1. CdZn3Se2Te2 (space group Pm), -2.4% biaxial strain in the (010) plane: hybrid DFT (HSE06) calculated band gap 1.5 eV
2. ZnCd2Mg2Te5 (space group R3m, #160), under +3.38% shear between [0001] and [1-100]: hybrid DFT (HSE06) calculated band gap 2.0 eV
3. NaTlTeSe4 (space group Cm): hybrid DFT (HSE06) calculated band gap 1.1 eV
4. L12 Zn3Nb (space group Pm-3m, #221): mBEEF calculated band gap 0.0 eV